Computed values

We ran DFT-r2SCAN on H6LiN3Na2 (No. 84) and found that its distance to the next valence band is 0.00 eV.
We ran r2SCAN+rVV10 on Ba2InSe5Sm (No. 36) and found that its distance to the next valence band is 0.00 eV.
We ran DFT-r2SCAN on CaKO4P (No. 62) and found that its distance to the next valence band is 0.00 eV.
We ran r2SCAN+rVV10 on BiGeTe3 (No. 162) and found that its distance to the next valence band is 0.58 eV.
When BaO4Tb2 (No. 62) is calculated with DFT-r2SCAN, the distance to the next valence band is 0.00 eV.
When AgPSr (No. 194) is calculated with DFT-r2SCAN, the distance to the next valence band is 0.00 eV.
We ran DFT-r2SCAN on Li2O6SbTa (No. 146) and found that its distance to the next valence band is 0.00 eV.
We ran r2SCAN+rVV10 on C18H20Cd2N10O12 (P-1) and found that its distance to the next valence band is 0.05 eV.
We ran r2SCAN+rVV10 on Cl6In2LiSc (No. 225) and found that its distance to the next valence band is 0.22 eV.
When As2O9Zn4 (No. 14) is calculated with DFT-r2SCAN, the distance to the next valence band is 0.00 eV.
When ordered Rb0.8Na0.2I (No. 166) is calculated with r2SCAN+rVV10, the distance to the next valence band is 0.02 eV.
We ran DFT-r2SCAN on HfNO3Ta (No. 4) and found that its distance to the next valence band is 0.07 eV.
When As2Pb3S4Te2 (No. 166) is calculated with r2SCAN+rVV10, the distance to the next valence band is 0.43 eV.
We ran DFT-r2SCAN on ordered NaBr0.25Cl0.75O3 (No. 146) and found that its distance to the next valence band is 0.01 eV.
When BaCuLaSSeTe (No. 62) is calculated with r2SCAN+rVV10, the distance to the next valence band is 0.01 eV.
When ZnSO4·H2O (C2/c) is calculated with DFT-r2SCAN, the distance to the next valence band is 0.15 eV.
When RbKPbBr4 (I4mm) is calculated with r2SCAN+rVV10, the distance to the next valence band is 1.09 eV.
When O4Rb2Zn3 (No. 15) is calculated with DFT-r2SCAN, the distance to the next valence band is 0.00 eV.
We ran DFT-r2SCAN on Ba2Ca(PO4)2 (C2/m) and found that its distance to the next valence band is 0.07 eV.
We ran r2SCAN+rVV10 on AcS6Tb3 (No. 11) and found that its distance to the next valence band is 0.32 eV.
We ran r2SCAN+rVV10 on B2Cs2HfO6 (No. 166) and found that its distance to the next valence band is 0.38 eV.
When MoO3 (Pnma) is calculated with DFT-r2SCAN, the distance to the next valence band is 0.00 eV.
When LaSeTeTl (No. 160) is calculated with r2SCAN+rVV10, the distance to the next valence band is 0.73 eV.
When C9H21AuBr5P (No. 9) is calculated with r2SCAN+rVV10, the distance to the next valence band is 0.00 eV.